Calculated properties

formula & symmetry & system & theory & remark & result \\
\hline
InFeB2O6 & R-3 & -1% uniaxial strain along [11-20] & HSE06 & not the ground state & mean strain normal to the load axis 0.337 % \\
PdCoIn2 & Fm-3m, No. 225 & - & HSE06 & - & ΔE_f -0.4 eV per atom \\
TiZnAl & Immm, No. 71 & - & vdW-DF-cx & - & mean density of states in a window of roughly ±0.2 eV centred on E_F 0.401 states/eV per atom \\
CdZrN2 & R-3m, No. 166 & - & LDA & - & frequency of the lowest Γ-point optical mode (negative values denote imaginary frequencies) 80.62 cm⁻¹ \\
RbAg3Te2 & P-3m1, No. 164 & (0001)-plane biaxial strain: +1.6%, cell clamped out of plane & PBEsol+D3(BJ)+SOC & - & calculated band gap 1.5 eV \\
PtCuSb2 & P-3m1, No. 164 & - & PET-OMAD-S (machine-learned potential) & - & elastic stiffness coefficient c44 32.55 GPa; Poisson's ratio (Voigt–Reuss–Hill average) 0.348; longitudinal sound speed in the polycrystalline material 3.712 km s⁻¹; transverse acoustic velocity v_T in polycrystalline form 1.790 km s⁻¹; Debye temperature derived from elastic moduli 221.1 K \\
ordered Sc0.8Al0.2N & Immm, No. 71 & - & r²SCAN & - & frequency of the lowest Γ-point optical mode (negative values denote imaginary frequencies) -97.33 cm⁻¹ \\
Zr2N2Te & P63/mmc, No. 194 & pressurized to 10 GPa & HSE06 & - & volume 16 Å³/atom \\
ordered Ge0.375Si0.625 & R3m, No. 160 & - & HSE06 & - & calculated band gap 1.0 eV \\
ordered Ga0.75Al0.25As0.75Sb0.25 & R3m, No. 160 & - & PET-MAD-S 1.6 (machine-learned potential) & without LO-TO splitting & highest Γ-point phonon frequency 339 cm⁻¹ \\
WAlO4 & C2/m, No. 12 & -1% (001) biaxial strain & GGA-PBEsol & - & frequency of the lowest Γ-point optical mode (negative values denote imaginary frequencies) 152.8 cm⁻¹ \\
WRh3 & P63/mmc & - & TM & - & mean density of states in a window of roughly ±0.4 eV centred on E_F 0.711 states/eV per atom \\